w-InN, palladium substitutional on indium | r²SCAN | distance from the Pd atom to its nearest neighbour, N (charge +3) 1.81 Å | displacement of the Pd atom from the lattice site (charge +3) 0.53 Å | distance from the Pd atom to its nearest neighbour, N (charge +1) 2.06 Å | displacement of the Pd atom from the lattice site (charge +1) 0.02 Å | distance from the Pd atom to its nearest neighbour, N (charge 0) 2.12 Å | displacement of the Pd atom from the lattice site (charge 0) 0.02 Å